Sb2Se5 (space group C2/m, #12) by HSE06+D3(BJ) => volume per atom 28 Å³/atom
InGaTeS (space group Ima2) by optB88-vdW => theoretical Eg 0.0 eV
BiYLa (space group I4/mmm, #139) by DFT-PBEsol => volume per atom 30 Å³/atom
MoNb2Ti (space group F-43m, #216) by DFT-r2SCAN => lattice parameter a 6.467 Å, mass density 8.094 g/cm^3, average nearest-neighbor distance 2.800 Å, minimum nearest-neighbour distance 2.800 Å
Al3PdIr2Zr3 (space group P-62m, #189) by DFT-HSE06 => near-Fermi-level density of states (DOS, window half-width ≈ 0.2 eV) 0.328 states/eV per atom
IrWHf2O8 (space group Cmm2, #35) by DFT-HSE06 => near-Fermi-level density of states (DOS, window half-width ≈ 0.4 eV) 0.119 states/eV per atom
Zr3PbBa2O9 (space group C2, #5) by DFT-PBEsol (remark: doubtful) => harmonic mean of the directional hole effective masses 1.421 m0
Sc3In5 (space group Cmmm), Ga substituting for In (site 3 of 3), 1 in 20 by r²SCAN+SOC (remark: doubtful: it includes the strain energy of another functional's geometry) => substitutional energy 0.1 eV
In3Ag8(1 1 0) slab (space group C2/m, #12), film thickness 3.7 Å by HISS => near-Fermi-level density of states (DOS, window half-width ≈ 0.2 eV) 0.364 states/eV per atom
L12 Ni3Sn (space group Pm-3m), Ca substituting for Ni, 4.17% Ca by DFT-HSE06 => near-Fermi-level density of states (DOS, window half-width ≈ 0.4 eV) 0.309 states/eV per atom
ZnIrSrO5 (space group C2/c, #15), neutral zinc monovacancy, 32-atom simulation cell by DFT-PBEsol => near-Fermi-level density of states (DOS, window half-width ≈ 0.4 eV) 0.592 states/eV per atom, spin polarization near EF 14.38 %, M_tot per cell 5.782 μB, largest local spin magnetic moment μ_spin 0.554 μB
SrAl2S4 (space group Cccm), neutral O interstitial, 28-atom cell by DFT-HSE06 => theoretical largest spacing between adjacent energy levels near the Fermi level 4.338 eV, theoretical E_LUMO − E_HOMO 4.338 eV